First-principles data

compound	symmetry	method	formation energy per atom [eV per atom]
MgSn<sub>5</sub>O<sub>6</sub>	P4mm	rev-vdW-DF2	-1.6
PtAu<sub>2</sub>Fe<sub>4</sub>	Cmmm	PET-OMat-S (machine-learned potential)	0.0
C4H6O2Te2	P-1	r2SCAN+D4	-0.3
Zr<sub>2</sub>CdC	P6<sub>3</sub>/mmc	r2SCAN+SOC	-0.7